{"formula": "tetragonal GaN2Sc", "sg": "P4/mmm", "case": "under 6 GPa", "xc": "SevenNet-0 (machine-learned potential)", "G_Hill [GPa]": 138.3, "Young's modulus (Voigt–Reuss–Hill average) [GPa]": 349.5, "single-crystal elastic constant C11 [GPa]": 444.4, "single-crystal elastic constant C12 [GPa]": 151.5, "single-crystal elastic constant C13 [GPa]": 145.0, "single-crystal elastic constant C33 [GPa]": 445.6}
{"formula": "rhombohedral C3Ge2Si5", "sg": "R3m", "xc": "PW91", "calculated energy gap [eV]": 0.0}